second transition state in the aqueous oxidation of the Si-C bond of Si(OH)F2-CH2SiH3 (a cluster model of SiC or SiCO) by H2O2 with F⁻, 3 further explicit waters, etchant at 1 mol/L, its parts already together, multistep oxidation; at this point: Si-O forms and 3 H transfers; B3LYP-D4/C-PCM; r(Si–C_leaving) 1.924 angstrom; magnitude of the imaginary vibrational frequency 777 cm⁻¹; Si-O distance (forming bond) 1.874 angstrom; entering group–reaction centre–leaving group angle 87 deg
amorphous In-Zn oxide (In:Zn = 1:3), O atom (bonded to 2 In and 2 Zn; 3.63 Å from the defect) at an O vacancy (charge +2; the missing O was bonded to 3 In and 1 Zn; nearest metals In at 2.0 Å, Zn at 2.3 Å, In at 2.4 Å, In at 2.7 Å and In at 3.5 Å); DFT-r2SCAN (remark: not checked against measurements; a learned potential made the glass; includes a lasting rearrangement of the glass; without the cell's charged background, about 0.2 eV higher per unit of positive charge; with the core hole its sign may differ); O 1s BE shift (initial state only) vs. mean O BE of the defect-free film -0.14 eV; O 1s BE shift (initial state only, same atom, defective minus pristine) 0.01 eV
titanium monosilicide (TiSi) (Pnma), rhodium diffusion by exchange with a vacancy, replacing titanium, paired with a titanium vacancy, with b < c < a; optB86b-vdW on r²SCAN geometries (remark: the same calculation in r2SCAN missed its lab check); diffusion activation energy at constant vacancy concentration 2.73 eV
non-crystalline sp² BN, reaction B-N + H2S → B-SH + H-N of one molecule with one B-N bond, at a typical 1.51 Å bond making B–N–B angles of 102° and 125°, target B bonded to 3 N, leaving N to 3 B; PBE0-D3(BJ) on r²SCAN+rVV10 geometries (remark: the glass is a bond-switching model); theoretical zone-centre energy gap of the cell prior to the molecule's arrival 4.25 eV; theoretical band gap E_g of the simulation cell (Γ point, pre-reactive complex) 4.21 eV; theoretical supercell band gap at Γ in the product state 4.26 eV
a free-standing (001) film of 6 cation layers cut from monoclinic (P21/c) Hf0.5Zr0.5O2, Hf and Zr in alternate planes, 2×1 cell, bare, doped with 1 Si for Hf per 53 Å² cell, dopants in the outermost cation layer at the face with the lower vacuum level before doping; one-shot HSE06 on r²SCAN+rVV10 orbitals and geometries (remark: not checked against measurements; includes a lasting rearrangement of the host; the k-mesh can miss a band edge); I_P at the higher-vacuum-level face (pre-doping) 8.21 eV; ionization energy of the face with the lower pre-doping vacuum level 8.52 eV; χ, face with the higher vacuum level pre-doping 3.22 eV; electron affinity at the face with the lower pre-doping vacuum level 3.53 eV; theoretical energy gap (counting any surface states) 4.99 eV
one Br atom on free-standing graphene with a six-atom hole (one ring) whose 6 rim atoms each carry one H; rev-vdW-DF2 on r²SCAN+rVV10 geometries (remark: r2SCAN+rVV10 missed the one such barrier measured; the atom probably desorbs more easily than it passes; partly strain, at r2SCAN+rVV10's lattice constant); barrier height for translocation through the sheet starting from where it lands 2.26 eV
SiH4 on the Si-terminated tetragonal MoSi2(112) surface at an initial I coverage of 5.6 atoms/nm², surface cell area 1.24 nm²; rev-vdW-DF2 (remark: the surface itself rearranges; the search may have missed a lower arrangement of the layer); internal Si-H bond length of the adsorbate 1.49 angstrom
amorphous oxide of In and Zn in the atomic ratio 1:5, O atom (bonded to 1 In and 2 Zn; 2.16 Å from the defect) at an O vacancy (charge +2; the missing O was bonded to 1 In and 3 Zn; nearest metals Zn at 2.0 Å, Zn at 2.2 Å, Zn at 2.5 Å, In at 2.6 Å and In at 3.3 Å); HSE06 on r²SCAN geometries (remark: such values missed their lab check; a learned potential made the glass); ¹⁷O quadrupole coupling constant (C_Q) 5.57 MHz
silicon (Si), (Cr_i–Zn_Si) defect complex, charge -1, spin 5/2, about C3v symmetry, nucleus: Si with 3 Si at 2.34 to 2.38 Å, 1 Zn at 2.45 Å and 1 Cr at 2.68 Å, 2.68 Å from the atom with the most spin, mean of 3 alike; DD-PBE0 on HSE06 geometries (remark: rough, as it's sensitive to the k-mesh; the isotropic part lacks core polarization); Fermi-contact hyperfine coupling a for silicon-29 4.34 MHz; ²⁹Si anisotropic HFCC A_aniso (A∥ = A_iso + 2A_aniso) -1.79 MHz
rock-salt CaO with 8 Sr for Ca in 16 formula units, one quasi-random cell, stress-free, space group P1; r²SCAN+rVV10 (remark: not checked against measurements); average bond length d_av of Sr 2.518 angstrom; smallest nearest-neighbor distance around Sr 2.463 angstrom; effective coordination number (ECoN) of Sr 6; largest strontium shift from the ideal position 0.04 angstrom; average bond length d_av of Ca 2.447 angstrom; smallest nearest-neighbor distance around Ca 2.385 angstrom
amorphous oxide of Ga and Zn in the atomic ratio 2:1, metal with a share of the trapped electrons at interstitial H (charge -1; with two electrons trapped on metals); LAK ΔSCF on r²SCAN geometries (remark: not checked against measurements; a learned potential made the glass; without the cell's charged background, about 0.2 eV higher per unit of positive charge; some sites aren't minima in HSE06; most sites include a lasting rearrangement of the glass); Ga 2p core-level shift (CLS) averaged over 39 Ga sites and referenced to the mean Ga binding energy in the defect-free film -0.51 eV; min. ΔBE(Ga 2p) (39 Ga sites, vs. mean Ga BE of the defect-free film) -1.07 eV; Ga 2p chemical shift with respect to the average Ga 2p binding energy in the defect-free film, highest of 39 sites where that atom is gallium 0.05 eV; Ga 2p ⟨ΔE_b⟩ over the 34 sites with bonds to 3 O (zero at the mean Ga binding energy of the film without defects) -0.53 eV; Ga 2p ⟨ΔE_b⟩ over the 3 sites with bonds to 4 O (zero at the mean Ga binding energy of the film without defects) -0.41 eV
NH2 adsorbate on Mo(110) precovered with acetylacetonate (acac) at an areal density of 1.7 nm⁻², 1.75 nm² cell, acac: acetylacetonate; RPBE//rev-vdW-DF2 (remark: the same calculation in rev-vdW-DF2 missed its lab check on clean surfaces; the search may have missed a lower arrangement of the layer; the clean surface's cell may differ in width); adsorption energy relative to that on the clean surface (positive = destabilized) 0.12 eV
gallium antimonide (GaSb), Sb_Ga center, spin magnetic moments of 0 and 1 μB in charge states +2 and +1, respectively; DD-r²SCAN; offset ΔQ of the potential energy curve minima for charge states +2 and +1 2.01 amu^½ Å; max. atomic displacement, +2/+1 0.07 angstrom
SrVO3(001)/Pca2_1-Hf0.5Zr0.5O2(001)/SrVO3(001) heterostructure in short circuit with VO2 electrode termination at both interfaces, 8 cation planes thick, ordered alloy, cubic perovskite SrVO3 strained to fit the film, abrupt single-domain model, polarization counted from cubic fluorite; PBEsol on r²SCAN+rVV10 geometries (remark: the same calculation in r2SCAN+rVV10 missed its lab check; the electrode is strained by up to 6.8%; an electrode reconstructed; sensitive to spin; includes any change in the interface's bonding); change in the interfacial barrier E_C − E_F on ferroelectric switching (P away from minus toward the electrode) -0.35 eV
low-cristobalite SiO2(101) (single-silanol coverage: 4.9 nm⁻²), band of the antisymmetric C-H stretch of CH2 bonded to C and Zn (one mode per cell) at the reacting site after the step O-SiMe3* + ZnEt2 → O-ZnEt* + SiMe3Et (earlier: SiMe3(NMe2) binds at O-H and loses NMe2 as HNMe2), cell area 1.6 nm²; r²SCAN+rVV10 (remark: not checked against measurements; the product may have lower forms); out-of-plane IR intensity per cell 1.6 km/mol
vanadium disilicide (VSi2) (P6222), freestanding 1.05-nm-thick (0001)-oriented thin film, number of atomic layers N = 5; PBEsol on rescaled r²SCAN geometries; largest atomic moment, m_max 1.05 μB; min. on-site moment μ_min (negative if antiparallel to μ_max) -0.01 μB; net total of the atom-resolved magnetic moments (15-atom cell) 2.39 μB
aluminum nitride (AlN), Ti_Al center, orientation-averaged, defect charge -1, spin moment 2 μ_B, concentration 1·10²⁰ cm⁻³, neglecting scattering by free electrons and holes; PBEsol (partly with r²SCAN force constants) + T-matrix and Boltzmann transport (remark: the same calculation in r2SCAN missed its lab check on dopants that give free carriers; the defect's scattering is probably a little low; leaves out scattering by the defect's spin or reorientation); relative lowering of the 300 K lattice thermal conductivity 54 %; 300 K thermal resistivity rise due to defects 3.7 m K/kW
the reactant complex of the gas-phase insertion SiH3N(CH3)2 + GeH2 → CH3N(CH3)SiH2GeH3, singlet; ωB97X-D3(BJ); r_Si–H (bond cleaved in the reaction) 1.47 angstrom; Si-H MBO (bond broken on reaction) 0.97; r_Si–Ge (bond formed during the reaction) 3.17 angstrom; Mayer bond order (MBO) of the Si–Ge bond created during the reaction 0.07; r_Ge–H (bond formed during the reaction) 3.38 angstrom; Mayer bond order (MBO) of the Ge–H bond created during the reaction 0.00
an extra Ir atom in amorphous ZnSnO3, mean over cells' lowest sites; DFT-r2SCAN (remark: not checked against measurements; a learned potential made the glass; charge or spin leaves the guest in some cells; a charge between them is left out, as it didn't stay on the guest; inside a band); (+3/-1) defect level above the top of the valence band 1.38 eV
clean m-WO3(001), recoil ejection of O from the surface, single trajectory, topmost O bonded to 1 surface W atom and given 8.301 eV of kinetic energy along the outward normal, 1.08 nm² supercell, T = 0 K; r²SCAN molecular dynamics; potential energy gain after 5.83 fs 3.36 eV; potential energy gain after 14.12 fs 5.88 eV; potential energy gain after 26.5 fs 7.00 eV; potential energy gain after 43.75 fs 7.19 eV
the aqueous cleavage of the Ge-Si bond of GeH(SiH3)(OH)-SiH3 (a cluster model of SiGe) by F⁻ with NH4⁺, 3 further explicit waters, etchant at 1 mol/L, its parts already together, direct path with no adduct; ωB97M-V/SMD//B3LYP-D4 (remark: this method missed its lab check; rough, as its top isn't a saddle; ωB97M-V's barriers for Ge and SiGe are far above those from measured etch rates); maximum Gibbs energy rise from the reactants or any minimum to a later transition state at 25 °C 135.3 kJ mol⁻¹; log10 of the Eyring rate constant per bond (s⁻¹) at 25 °C and 1 M preassociated etchant -10.9
substitutional Zr at a top-layer Si site of Co/Si-terminated CoSi(100); rev-vdW-DF2; height of Zr relative to the top atomic plane of the clean surface 0.46 angstrom; off-site relaxation distance of zirconium 0.47 angstrom; closest zirconium–cobalt contact distance 2.52 angstrom; closest zirconium–silicon contact distance 2.79 angstrom; Zr Bader charge 1.25 e; maximum host-atom displacement 0.10 angstrom
gaseous CoH(CO)3, name: tricarbonylhydridocobalt; G0W0@ωB97X-D3(BJ)//ωB97X-D3(BJ) (remark: not checked against measurements); vertical ionization energy from occupied level 7 (counted from the HOMO, degenerate levels as one) 15.2 eV; vertical ionization energy from occupied level 8 (counted from the HOMO, degenerate levels as one) 16.4 eV; vertical ionization energy from occupied level 9 (counted from the HOMO, degenerate levels as one) 17.0 eV; vertical ionization energy from occupied level 10 (counted from the HOMO, degenerate levels as one) 19.3 eV; vertical ionization energy from occupied level 11 (counted from the HOMO, degenerate levels as one) 19.7 eV; vertical ionization energy from occupied level 12 (counted from the HOMO, degenerate levels as one) 35.2 eV
atomic O on the (111) facet of Ir precovered with 2.5 N,N′-dimethylacetamidinate ligands per square nanometre, 1.61 nm² cell, Me-amd: N,N'-dimethylacetamidinate; RPBE//rev-vdW-DF2 (remark: the same calculation in rev-vdW-DF2 missed its lab check on clean surfaces); reaction energy of formation from gaseous H2O and gaseous H2 0.90 eV
W (Pm-3n), Li migration by the interstitial mechanism; PBEsol on r²SCAN geometries (remark: not checked against measurements); transition-state solution energy of Li, highest saddle, vs. elemental bulk Li 5.56 eV
reaction Ni(acac)2* → Ni(CH3C(O)CHC(CH2)O)(acac)* + H* on Ni/Si-terminated NiSi(111) precovered with 7.8 Ni per nm², 1.54 nm² cell, acac: acetylacetonate; r²SCAN+rVV10//rev-vdW-DF2 (remark: the same calculation in rev-vdW-DF2 missed its lab check on clean surfaces' barriers); activation energy from the adsorbed reactant 1.03 eV; E_TS − E(gas-phase reactant) -2.33 eV
bare (111)-oriented aluminum surface, ordered monolayer of the phosphonic acid C12H11O3P (R-PO(OH)2 → RPO3H* + ½ H2, R = biphenyl-4-yl), coverage 4.84 molecules nm⁻², 2 per surface cell; rev-vdW-DF2 (remark: not checked against measurements); Φ_bare 4.26 eV
interstitial H near the interface of HfO2 on Ge(001), 0.5 Å into the Ge from interface 2, the lower (001) face of Ge against HfO2, bonded to 1 O at charge +1, bonded to 1 O at charge -1; DFT-HSE06 (remark: one site in one model; one charge is only metastable; the H stays a proton, with its electrons on the stack's own atoms; its depth differs with its charge; this method missed its lab check); 0/-1 trap level above the valence band edge of amorphous HfO2 0.18 eV; energy from the 0/-1 transition level up to the amorphous HfO2 CBM 5.37 eV
m-hafnium dioxide, (Si_Hf–F_O) defect complex, charge 0, spin 1/2, on the O site with 3 Hf at a mean 2.08 Å, about C1 symmetry, nucleus: Si with 3 O at 1.68 to 1.72 Å, part of the defect and with the most spin; PBEsol on HSE06 geometries (remark: the isotropic part lacks core polarization); Fermi-contact hyperfine coupling a for silicon-29 -1769 MHz; ²⁹Si anisotropic HFCC A_aniso (A∥ = A_iso + 2A_aniso) -50.2 MHz
clean GaN(10-10) surface, reaction N2H4(g) → N2H3* + H* (dissociative adsorption; N2H3 goes to the Ga atom and H to the N atom) at two top atoms that face each other across a trough (bare Ga and bare N), 1.32 nm² surface cell; r²SCAN+rVV10; formed N-Ga bond length in the final state (FS) 1.97 angstrom; formed H-N bond length in the final state (FS) 1.02 angstrom
the reaction Ti(CH3)Cp2* → TiCp2* + CH3* on Si/Ti-terminated C54-TiSi2(131) (axes a < b < c); optB88-vdW//rev-vdW-DF2 (remark: the same calculation in rev-vdW-DF2 missed its lab check; an adsorbate's ring lies on the surface, and has nearly left its metal); activation energy from the adsorbed reactant 0.61 eV
amorphous Al2O3/amorphous InGaZn4O7 heterostructure, O atom (bonded to 1 H at 0.96 Å and 3 In at 2.20 to 2.40 Å; bonded to the added H; 2.5 Å into the amorphous InGaZn4O7 from the interface) at interstitial H (charge +1; 2.1 Å into the amorphous InGaZn4O7 from the interface) in a stack; HSE06 ΔSCF (remark: atoms' shifts narrowly missed their lab check; one small model of the interface); change in the same atom's O 1s binding energy on introducing the defect 2.82 eV